DFT results

| compound | symmetry | method | result |
|---|---|---|---|
| orthorhombic ordered BiSI0.5Cl0.5 (001) | Pmm2 | r2SCAN+D4 | surface energy per unit area 0.13 J/m2 |
| YCuGa2 | Cmmm | DFT (r2SCAN) | E_form -0.59 eV per atom |